| Crystal | Symmetry | System | Functional | Remark | log₁₀ ceq (dissolved Br atoms per host atom, T = 100 °C) | log₁₀ ceq (dissolved Br atoms per host atom, T = 400 °C) | log₁₀ ceq (dissolved Br atoms per host atom, T = 800 °C) |
|---|---|---|---|---|---|---|---|
| PtAl2 | Fm-3m | interstitial Br, Br takes a site of Pt and pushes that atom out, under 1 bar of Br2, if no compound forms | RPBE on rescaled r2SCAN geometries | not checked against measurements; the lowest interstitial has a host atom off its site, which may take a high barrier to reach; in the undisturbed crystal it would dissolve less, bind to vacancies much more strongly and perhaps move faster | -23.9 | -14.9 | -10.7 |